Calculated properties

Y3AsS6 (Cmc21) by r2SCAN → mean electron effective mass 1.80 electron masses
RbK4Br5 (Immm) by r2SCAN+rVV10 → mean electron effective mass 0.39 electron masses
PrLuO3 perovskite by r2SCAN → mean electron effective mass 1.80 electron masses
RbTl(BF4)2 (R-3m) by r2SCAN → mean electron effective mass 0.91 electron masses
Ba2GeS5 (Cm) by r2SCAN+rVV10 → mean electron effective mass 0.97 electron masses
SrTi4N6 (Cmcm) by r2SCAN → mean electron effective mass 1.40 electron masses
V3O3(PO4) (R3m) by r2SCAN+U → mean electron effective mass 4.30 electron masses
C20H36N4O4P2S4 (P-1) by r2SCAN+rVV10 → mean electron effective mass 1.50 electron masses
NaPb2ScO6 (R3) by r2SCAN → mean electron effective mass 0.44 electron masses
RbMnIBr2 (P21/m) by r2SCAN+U+rVV10 → mean electron effective mass 1.50 electron masses
Sr2MoO5 (P1) by r2SCAN → mean electron effective mass 4.60 electron masses
KTlMo2O8 (P-3m1) by r2SCAN → mean electron effective mass 7.90 electron masses
Na7Ga2P5 (P21/m) by r2SCAN → mean electron effective mass 0.48 electron masses
KBeVTe3 (P21/m) by r2SCAN+rVV10 → mean electron effective mass 2.80 electron masses
ordered Ba0.5Sr0.5O (P4/mmm) by r2SCAN → mean electron effective mass 0.52 electron masses
NaCu(SO4)F (C2/c) by r2SCAN → mean electron effective mass 34.00 electron masses
CaY2S4 (Pnma) by r2SCAN → mean electron effective mass 0.60 electron masses
C12H11Br2NO2 (P-1) by r2SCAN+rVV10 → mean electron effective mass 14.00 electron masses
RbK3Cu2P2 (Pm) by r2SCAN+rVV10 → mean electron effective mass 0.42 electron masses
LiInSn2Cl6 (R3) by r2SCAN+rVV10 → mean electron effective mass 1.00 electron masses
PrNdCl6 (P-6) by r2SCAN+rVV10 → mean electron effective mass 1.20 electron masses
V4O7F5 (P1) by r2SCAN+U → mean electron effective mass 11.00 electron masses
AuGaS2 (R-3m) by r2SCAN → mean electron effective mass 0.27 electron masses
KLuMo2O8 (Pbcn) by r2SCAN → mean electron effective mass 5.20 electron masses